Computed values

## WSTe, Sb substituting for Te in a sheet, 14.3% Sb
PBE+D3(BJ) results
remark: doubtful
workfunction: 5.5 eV

## FeSbO4 (space group Cmmm), neutral V_Sb, 24-site supercell
DFT-r2SCAN results
calculated energy gap between occupied and unoccupied states: 0.000 eV

## HfPbSi4N8 (space group R3m)
DFT-PBEsol results
remark: doubtful
hole effective mass mh* harmonically averaged over directions: 1.902 m₀

## CdCrSe2 (space group R3m), (11-20) surface, 8.3 Å film
PET-OMat-S (machine-learned potential) results
specific surface energy: 0.3 J/m2